Simulation summary

a-InGaZnO (In:Ga:Zn = 2:1:1), O atom (bonded to 2 In, 1 Ga and 1 Zn; 2.97 Å from the defect) at an O vacancy holding one H (charge -1; as H on metal; the missing O was bonded to 3 In and 1 Zn; nearest metals Ga at 1.6 Å, In at 1.7 Å, In at 2.4 Å, Zn at 3.0 Å and In at 3.6 Å) by HSE06 on r2SCAN geometries (remark: such values missed their lab check; a learned potential made the glass; metals trap two of the electrons, and in HSE06 such forms are almost never as stable as charge +1; the sign means little, as η is near 1) => quadrupole coupling C_Q of ¹⁷O -1.77 MHz
clean TiN (100) facet, reaction [CH3O]* + Ru(EtCp)(dmpd) → dmpd* + [CH3O]Ru(EtCp) (Ru(EtCp)(dmpd) = (2,4-dimethylpentadienyl)(ethylcyclopentadienyl)ruthenium) at a full inhibitor layer of trimethoxy(propyl)silane (bound by Si(nPr)(OMe)3 → SiC5H13O2* + CH3O*; 1.7 per nm²), less one molecule per cell,, 10 Pa gas pressure, 1.78 nm² cell by transition-state theory on optB88-vdW//r2SCAN+rVV10 (remark: not checked against measurements; from a constrained structure, not a true saddle; its electronic state is in doubt; with estimated vibrations) => log10 of the net rate per site in s⁻¹, ignoring competing reactions (150 °C) -19.0, log10 of the net rate per site in s⁻¹, ignoring competing reactions (250 °C) -15.0, log10 of the net rate per site in s⁻¹, ignoring competing reactions (350 °C) -12.3
non-crystalline Ga-Zn oxide of metal composition Ga:Zn = 2:1, Ga atom (bonded to 4 O; to 5 O without the defect; 1.90 Å from the defect) at an O vacancy (charge +2; the missing O was bonded to 1 Ga and 2 Zn; nearest metals Ga at 1.9 Å, Zn at 2.9 Å, Ga at 2.9 Å, Zn at 3.0 Å and Zn at 3.1 Å) by r²SCAN (remark: such values missed their lab check; a learned potential made the glass) => quadrupole coupling C_Q of ⁷¹Ga 40.2 MHz, field-gradient asymmetry η 0.23
Si-O hydrolysis step in acidic wet etching of SiO2 (modeled by the Si(OH)F2-OSiH3 cluster) with aqueous H3O⁺, 3 added explicit waters, c(etchant) = 1 mol/L, along the associative path by PBE0-D3(BJ)/SMD//B3LYP-D4 (remark: this method missed its lab check; probably too high, as the hydronium must stay beside the bond) => Gibbs energy of the reactant complex relative to the separated reactants (25 °C) 31.1 kJ/mol, Gibbs energy of the first transition state relative to the separated reactants (Si-O forms, 25 °C) 60.3 kJ/mol, Gibbs energy of the first intermediate relative to the separated reactants (adduct, 25 °C) 50.4 kJ/mol, Gibbs energy of the second transition state relative to the separated reactants (H transfer, 25 °C) 72.1 kJ/mol, Gibbs energy of the second intermediate relative to the separated reactants (adduct, 25 °C) 71.6 kJ/mol, Gibbs energy of the third intermediate relative to the separated reactants (adduct, 25 °C) 67.7 kJ/mol
amorphous HfO2 with 6.7 OH per nm², aniline adsorbed, 1.19 nm² cell by transition-state theory on rev-vdW-DF2//r2SCAN+rVV10 (remark: not checked against measurements; one patch of a glass that a learned potential made) => Arrhenius activation energy of molecular desorption (250 °C) 1.06 eV, log10 of the rate constant of molecular desorption in s⁻¹ (150 °C) 5.7, log10 of the rate constant of molecular desorption in s⁻¹ (250 °C) 8.1, log10 of the rate constant of molecular desorption in s⁻¹ (350 °C) 9.7, log10 of the rate constant of molecular desorption in s⁻¹ (450 °C) 10.9
the gas-phase reaction YCl3(NHMe2) → YCl3 + HNMe2 by a collision-limit estimate on ωB97M(2)//PBE0-D3(BJ) (remark: not checked against measurements) => log10 of an upper bound on the high-pressure rate constant in s⁻¹ (200 °C) -0.1, log10 of an upper bound on the high-pressure rate constant in s⁻¹ (300 °C) 3.1, log10 of an upper bound on the high-pressure rate constant in s⁻¹ (400 °C) 5.3
Si(100)-(2×1), with one H on each dimer atom, after replacing 6.8 H per nm² by I, 1.18 nm² cell by RPBE//r2SCAN+rVV10 (remark: r2SCAN+rVV10 missed its lab check on level shifts) => shift of the vacuum level from the unmodified surface (against the potential deep in the slab) 0.39 eV
zinc-blende BN, interstitial B, charge-state-specific ground-state geometry by DD-r2SCAN (remark: not checked against measurements) => relaxation volume (charge +1, Fermi level at the valence band top) 11.0 Å³, relaxation volume (charge +1, Fermi level at the conduction band bottom) 11.6 Å³, slope of the formation energy with tensile biaxial strain in the (001) plane (charge +1, Fermi level at the valence band top, minimum over orientations) -568 meV/%, slope of the formation energy with tensile biaxial strain in the (001) plane (charge +1, Fermi level at the valence band top, maximum over orientations) -193 meV/%, slope of the formation energy with tensile strain under uniaxial stress along [110] (charge +1, Fermi level at the valence band top, minimum over orientations) -287 meV/%, slope of the formation energy with tensile strain under uniaxial stress along [110] (charge +1, Fermi level at the valence band top, maximum over orientations) -97 meV/%